Task: estimate the HSE06 result for InAu3Cu3Ag [P-6m2, no. 187] (1/1 superlattice) (remark: doubtful: it includes the strain energy of another functional's geometry).
Answer: formation energy per atom -0.1 eV/atom

Q: What does B3PW91 give for Y4C2SeS [R3m] (1 + 1 superlattice)?
A: The theoretical energy gap is 1.4 eV.

Task: estimate the rVV10 result for a 2D sheet of TaSe2.
Answer: formation energy per atom -0.6 eV/atom

Task: estimate the RPA@r2SCAN result for Cu2PtLa [R3m, no. 160].
Answer: formation energy per atom -0.5 eV/atom

Task: estimate the PET-MAD-S 1.6 (machine-learned potential) result for InCdZn2Ca2Ba [R3m, no. 160] (1/1 superlattice).
Answer: elastic Debye temperature θD 200.0 K

Q: What does rVV10 give for a 2D sheet of GaNi3Te2?
A: The formation energy per atom is -0.2 eV/atom.

Task: estimate the r²SCAN result for OsRuAl4 [P21/c] (2 + 2 superlattice).
Answer: mean interatomic distance between ruthenium and its 10 nearest neighbouring atoms 2.635 angstrom and mean interatomic distance between osmium and its 10 nearest neighbouring atoms 2.642 angstrom

Task: estimate the PBEsol result for GaAlAg2S4 [P3m1, no. 156] (3/3 superlattice).
Answer: electron band mass 0.40 m_0